RbKHgO (Imm2) by r2SCAN+rVV10 shifted to the HSE06 gap -> refractive index along the a axis at 589 nm 1.36, b-axis refractive index at 589 nm 2.55, refractive index at 589 nm for light polarized along c 2.53
rhombohedral Cs2KMn3Cl9 (#160) by r2SCAN+U+rVV10 shifted to the HSE06 gap -> ordinary index no at 589 nm (E ⊥ c) 1.76, refractive index at 589 nm for light polarized along c 1.78
triclinic C15H14CoN2O4 (#2) by r2SCAN+rVV10 shifted to the HSE06 gap -> refractive index at 589 nm in a direction 43° from the a axis 1.57, refractive index for 589 nm light polarised at an angle of 40° to the b-axis 1.81, refractive index at 589 nm at 46° to the c axis 2.04
monoclinic CsAgCaCl4 (#11) by r2SCAN+rVV10 shifted to the HSE06 gap -> b-axis refractive index at 589 nm 1.72, refractive index at 589 nm at 25° to the c axis 1.75, refractive index at 589 nm in a direction 32° from the a axis 1.76
CsO3 (P21/c) by r2SCAN shifted to the HSE06 gap -> refractive index at 589 nm in a direction 9° from the a axis 1.51, b-axis refractive index at 589 nm 1.60, refractive index (589 nm, nearly ⊥ ab plane) 1.81
Ba2HfTe4 (P21/m) by r2SCAN+rVV10 shifted to the HSE06 gap -> refractive index at 589 nm at 3° to the c axis 2.84, refractive index (589 nm, nearly ⊥ bc plane) 2.89, b-axis refractive index at 589 nm 2.97
Na4Pa3NbN8 (R-3m) by r2SCAN shifted to the HSE06 gap with spin–orbit coupling -> ordinary index no at 589 nm (E ⊥ c) 3.02, refractive index at 589 nm for light polarized along c 2.32
n = 2 Ruddlesden–Popper phase SrPr2Al2O7 by r2SCAN shifted to the HSE06 gap -> ordinary index no at 589 nm (E ⊥ c) 1.97, refractive index at 589 nm for light polarized along c 2.00
C18H17N3S2 (P21) by r2SCAN+rVV10 shifted to the HSE06 gap -> refractive index (589 nm, nearly ⊥ bc plane) 1.84, b-axis refractive index at 589 nm 2.00, refractive index at 589 nm at 10° to the c axis 2.42
hexagonal BaZnOTe (#186) by r2SCAN+rVV10 shifted to the HSE06 gap -> ordinary index no at 589 nm (E ⊥ c) 2.58, refractive index at 589 nm for light polarized along c 2.28
orthorhombic CuNiF5 (#71) by r2SCAN+U shifted to the HSE06 gap -> refractive index along the a axis at 589 nm 2.12, b-axis refractive index at 589 nm 1.98, refractive index at 589 nm for light polarized along c 2.50
Sr3PbSe4 (Pmmm) by r2SCAN+rVV10 shifted to the HSE06 gap -> refractive index along the a axis at 589 nm 2.68, b-axis refractive index at 589 nm 3.13, refractive index at 589 nm for light polarized along c 2.65
triclinic C15H15BrN2O3 (#2) by r2SCAN+rVV10 shifted to the HSE06 gap -> refractive index at 589 nm in a direction 33° from the a axis 1.62, refractive index for 589 nm light polarised at an angle of 47° to the b-axis 1.80, refractive index at 589 nm at 44° to the c axis 2.04
NpZr3N6 (R-3) by r2SCAN shifted to the HSE06 gap -> ordinary index no at 589 nm (E ⊥ c) 3.17, refractive index at 589 nm for light polarized along c 3.20
orthorhombic Ca2MnSb2 (#36) by r2SCAN+rVV10 shifted to the HSE06 gap -> refractive index along the a axis at 589 nm 4.35, b-axis refractive index at 589 nm 4.15, refractive index at 589 nm for light polarized along c 4.36
rhombohedral GdAt3 (#148) by r2SCAN+rVV10 shifted to the HSE06 gap -> ordinary index no at 589 nm (E ⊥ c) 2.28, refractive index at 589 nm for light polarized along c 2.25